Formula; Space group; Case; Theory; Remark; Result
LiNbSO; Pmm2; -0.8% uniaxial deformation along [100]; DFT (PBEsol); -; "density of states within about 0.2 eV of the Fermi level 0.308 states/eV per atom; mean Fermi velocity 2.895 10⁵ m/s"
MoP (molybdenum monophosphide); F-43m; -; PET-OMat-S (machine-learned potential); -; formation energy 0.22 eV per atom
Ta3NbS8; -; ultrathin sheet; r2SCAN meta-GGA; without LO-TO splitting; highest zone-center phonon frequency 398 cm⁻¹
AgSn; Pm-3m; -; r2SCAN meta-GGA; without LO-TO splitting; highest zone-center phonon frequency 74 cm⁻¹
Fe3Ni4Hg; Pmmm; biaxially strained by +0.8% in the (001) plane; DFT (PBE); -; "lattice constant a 3.677 Å; lattice constant b 3.754 Å; lattice constant c 7.269 Å; density 9.979 g/cm³; mean distance to the nearest neighbour 2.512 Å; shortest distance from Fe to its first shell of neighbours 2.458 Å"
VSnS4; P3m1; biaxially strained by -1.5% in the (0001) plane; PET-OMat-S+D3(BJ) (machine-learned potential); -; volume 19.5 Å³ per atom
RhPt; R-3m; -; DFT (PBEsol); -; "density of states within about 0.2 eV of the Fermi level 1.682 states/eV per atom; mean Fermi velocity 4.350 10⁵ m/s"
Pt2Pd2GeNi; Pmmm; -; DFT (PBEsol); -; "density 12.99 g/cm³; mean distance to the nearest neighbour 2.475 Å; lattice constant a 4.074 Å; lattice constant b 4.080 Å; lattice constant c 5.646 Å; mean distance from the Ni site to its 8 nearest neighbours 2.476 Å"